Computed values

With B3LYP-D4/C-PCM with 12 explicit outer waters, we obtain for the aqueous [Pt(C₂H₃N₃)₂(H₂O)₂]²⁺ ion (square planar, singlet, ligand bound by 2 ring N, protonated at ring N ×2; ligand, in any protonation state: 1,2,4-triazole) (remark: a structure keeps a stray imaginary mode) a mean platinum–ring nitrogen bond length of 1.999 Å, an average Pt–Ow bond distance of 2.055 Å, a number of H-bonds donated by the solute to the outer waters of 6 and a number of solute–outer water hydrogen bonds with the solute as acceptor of 2.